DFT results

## rocksalt LiH, biaxial ε∥ = -3%, (111) plane
GGA-PBE results
energy relative to the unstrained cell: 5.311 meV/atom
mean in-plane stress, positive in tension: -3.752 GPa

## ordered Sn0.5Ge2.5N4 (R-3m), uniaxial [1-100] strain of +2%, laterally clamped
PET-OMat-S (machine-learned potential) results
energy relative to the unstrained cell: 5.332 meV/atom
uniaxial stress, positive in tension: 7.814 GPa

## Sn4S5Se2Te (Cm), (001) in-plane biaxial strain of +2.25%, no out-of-plane cell relaxation
PET-MAD-S 1.6 (machine-learned potential) results
energy relative to the unstrained cell: 8.293 meV/atom
mean in-plane stress, positive in tension: 2.173 GPa

## niobium arsenide NbAs (I41md), biaxial ε∥ = -1%, (110) plane
SCAN results
energy relative to the unstrained cell: 3.666 meV/atom
mean in-plane stress, positive in tension: -4.147 GPa

## BaPbTi2O6 (Imm2), -1.5% biaxial strain in the (001) plane
GGA-PBE results
energy relative to the unstrained cell: 5.620 meV/atom
mean in-plane stress, positive in tension: -4.612 GPa

## Ni8CO (P4/mmm), uniaxial [001] strain of +3%, laterally clamped
PET-OMat-S (machine-learned potential) results
energy relative to the unstrained cell: 5.214 meV/atom
uniaxial stress, positive in tension: 4.863 GPa

## L10 ZnPt (P4/mmm), biaxial ε∥ = -3.6%, (001) plane
MACE-MPA-0 (machine-learned potential) results
energy relative to the unstrained cell: 29.60 meV/atom
mean in-plane stress, positive in tension: -9.391 GPa

## Co-Cu-Sn compound CoCuSn2 (P-3m1), (11-20) in-plane biaxial strain of -1.5%, no out-of-plane cell relaxation
PET-MAD-S 1.6 (machine-learned potential) results
energy relative to the unstrained cell: 5.623 meV/atom
mean in-plane stress, positive in tension: -3.521 GPa

## Ta6O (C2/m), -2% biaxial strain in the (001) plane
MACE-MPA-0 (machine-learned potential) results
energy relative to the unstrained cell: 15.30 meV/atom
mean in-plane stress, positive in tension: -7.665 GPa

## CsCl-type MnHg (Pm-3m), +3% biaxial strain in the (111) plane
MACE-MPA-0 (machine-learned potential) results
energy relative to the unstrained cell: 15.05 meV/atom
mean in-plane stress, positive in tension: 4.164 GPa

## ordered In0.8Ga0.2P (Cm), biaxial ε∥ = +1.5%, (010) plane
PET-OMat-S+D3(BJ) (machine-learned potential) results
energy relative to the unstrained cell: 4.717 meV/atom
mean in-plane stress, positive in tension: 2.001 GPa

## manganese niobium oxide MnNb2O6 (P42/mnm), -0.8% axial strain in the [110] direction
CHGNet 0.3.0 (machine-learned potential) results
energy relative to the unstrained cell: 0.499 meV/atom
uniaxial stress, positive in tension: -1.724 GPa

## ordered CdSe0.5Te0.5 (P3m1), biaxial ε∥ = +1.5%, (0001) plane
bond-order (force field) results
energy relative to the unstrained cell: 3.659 meV/atom
mean in-plane stress, positive in tension: 1.229 GPa

## B3NP2 (P3m1), -0.75% uniaxial strain along [11-20]
PET-OMAD-S (machine-learned potential) results
energy relative to the unstrained cell: 0.558 meV/atom
uniaxial stress, positive in tension: -2.369 GPa

## silver palladium oxide Ag2PdO2 (Immm), sheared by +2.25% between the [010] and [001] axes
GGA-PBEsol results
energy relative to the unstrained cell: -0.045 meV/atom
shear stress: -0.026 GPa

## A15 Mo3Si, sheared by +3% between the [110] and [001] axes
GGA-PBEsol results
energy relative to the unstrained cell: 4.899 meV/atom
shear stress: 3.605 GPa

## Ge3Si (P3m1), +3.6% uniaxial strain along [11-20]
GGA-PBEsol results
energy relative to the unstrained cell: 11.09 meV/atom
uniaxial stress, positive in tension: 4.460 GPa

## SnGeSeTe, 2D sheet, uniaxial strain of +0.8% in the sheet plane, transverse to the shortest primitive vector
PBE+D3(BJ) results
energy relative to the unstrained cell: 0.143 meV/atom
uniaxial stress, positive in tension: 0.114 N/m

## Cd3SiO5 (P4/nmm), biaxial ε∥ = -0.5%, (001) plane
GGA-PBEsol results
energy relative to the unstrained cell: 0.308 meV/atom
mean in-plane stress, positive in tension: -0.659 GPa

## Sc8AlInN10 (P2/m), +4.5% biaxial strain in the (001) plane
PET-MAD-S 1.6 (machine-learned potential) results
energy relative to the unstrained cell: 61.77 meV/atom
mean in-plane stress, positive in tension: 18.28 GPa

## ordered W0.5Mo0.5O3, 2D sheet, biaxial in-plane strain ε = -2%
PET-MAD-S 1.6 (machine-learned potential) results
energy relative to the unstrained cell: 12.33 meV/atom
mean in-plane stress, positive in tension: -5.784 N/m

## ordered AlP0.5As0.5 (R3m), -0.75% axial strain in the [11-20] direction
SevenNet-l3i5+D3(BJ) (machine-learned potential) results
energy relative to the unstrained cell: 0.380 meV/atom
uniaxial stress, positive in tension: -0.759 GPa

## ferroelectric NbLiO3 (R3c), -1% axial strain in the [1-100] direction
MACE-MPA-0+D3(BJ) (machine-learned potential) results
energy relative to the unstrained cell: 0.508 meV/atom
uniaxial stress, positive in tension: -1.534 GPa

## PtNi3Si4 (Cmc21), -0.8% uniaxial strain along [010]
PET-OMAD-S (machine-learned potential) results
energy relative to the unstrained cell: 0.368 meV/atom
uniaxial stress, positive in tension: -1.146 GPa